DFT results

Compound, Space group, System, Method, Remark, Result
TaRh2Ni, No. 123, "point defect V_Ni^0, supercell of 32 atoms", DFT-HSE06, -, density of states within about 0.4 eV of the Fermi level 0.538 states/eV per atom
ordered Si0.25Ge8.75C, No. 160, -, DFT (LDA), -, density of states within about 0.4 eV of the Fermi level 0.085 states/eV per atom
Nb3Ru, No. 123, "point defect V_Nb^0 (next to 4 Nb and 4 Ru), supercell of 32 atoms", DFT-PBEsol, -, density of states within about 0.4 eV of the Fermi level 0.753 states/eV per atom
Nb5C2, No. 15, -, TASK, -, density of states within about 0.4 eV of the Fermi level 0.542 states/eV per atom
Ti3Zn3N, No. 227, "point defect P_N, 1 of 4 replaced", DFT-r2SCAN, -, density of states within about 0.4 eV of the Fermi level 0.674 states/eV per atom
Ta2Ru3In, P4/mmm, "neutral In-on-Ru antisite (next to 6 Ru and 8 Ta), 24-atom cell", DFT-PBEsol, -, density of states within about 0.4 eV of the Fermi level 0.767 states/eV per atom
Ba3Ta4O12, No. 229, "point defect Bi_Ta, 1 of 8 replaced", r2SCAN+SOC, -, density of states within about 0.4 eV of the Fermi level 0.097 states/eV per atom
MnAu2Al, P63/mmc, "neutral Au-on-Al antisite, 32-atom cell", DFT-r2SCAN, -, density of states within about 0.4 eV of the Fermi level 0.270 states/eV per atom; spin polarisation near the Fermi level -1.03 %; largest spin moment on one atom 4.421 μB
Zr5Ru, P4/mmm, "neutral Ru vacancy, 24-atom cell", DFT-PBEsol, "doubtful: the average over energy may be far from the value at the Fermi level itself, and can even change the other way", density of states within about 0.4 eV of the Fermi level 1.154 states/eV per atom
V3WMo4, No. 123, "point defect Vac_W^0, supercell of 32 atoms", DFT-r2SCAN, -, density of states within about 0.4 eV of the Fermi level 0.746 states/eV per atom
MoAl4, Cm, -, HISS, -, density of states within about 0.4 eV of the Fermi level 0.249 states/eV per atom
ordered Zr0.5Ti0.5Se2, No. 10, "point defect Hf_Zr, 1 of 4 replaced", vdW-DF2, -, density of states within about 0.4 eV of the Fermi level 0.315 states/eV per atom
ZnInN, No. 129, -, GAM, -, density of states within about 0.4 eV of the Fermi level 0.446 states/eV per atom
V2Se, No. 129, "point defect Te_Se, 1 of 8 replaced", rVV10, -, density of states within about 0.4 eV of the Fermi level 0.849 states/eV per atom
Co5Ga3, No. 65, -, DFT-PBEsol, -, density of states within about 0.4 eV of the Fermi level 0.979 states/eV per atom; spin polarisation near the Fermi level -40.49 %; largest spin moment on one atom 1.651 μB
PdAgCu4Sn2, No. 6, "point defect V_Sn^0 (site 2 of 2), supercell of 32 atoms", DFT-PBEsol, -, density of states within about 0.4 eV of the Fermi level 0.329 states/eV per atom